## BaBiO(BO₃) in Pnma
r2SCAN+rVV10 results
modulus of rigidity: 33 GPa
Young's modulus of elasticity: 84 GPa

## iron cobalt germanide (Fe₂Co₃Ge) in Cmmm, (010) slab, slab: large
RPBE results
RPBE-calculated oxygen adsorption energy ΔE_O*: -0.424 eV

## manganese iron germanide (Mn₂Fe₃Ge) in P6₃/mmc, (112̄1) slab
DFT-r2SCAN results
E_surf: 1.8 J/m^2

## lithium scandium iodide (Li₃ScI₆) in C2
DFT-r2SCAN results
ion-clamped dielectric constant (r²SCAN): 4.29

## lead zirconium titanium oxide (Pb₅Zr₂Ti₃O₁₅) in Pmm2
DFT-r2SCAN results
net spin moment: 0.0 Bohr magnetons per atom

## Li₃AgZn intermetallic in P2₁/m, (112) slab
DFT-r2SCAN results
remark: on (112), N next to Li, H to Li and Zn
r2SCAN activation energy for NH₃ dissociation from the gas phase: 0.31 eV
dissociation barrier of adsorbed NH₃ (r2SCAN): 1.04 eV
NH₃ dissociation TS energy (r2SCAN): 0.311 eV
adsorption energy ΔE_ads of NH₃ dissociated into neighboring fragments, calculated with r2SCAN: -0.89 eV

## Au₃Sb(NO₂)₄(NO₃)₁₆ (101) surface in P1̄
r2SCAN+rVV10 results
E_surf: 0.2 J/m^2

## β-Ge₃N₄ in P6₃/m, nonmagnetic calculation
DFT-r2SCAN results
density: 5.27 g/cm³
cohesive energy: 4.56 eV/atom
measured: Ge3N4 (hexagonal): density = 5.25 g/cm³ (powder, 298 K)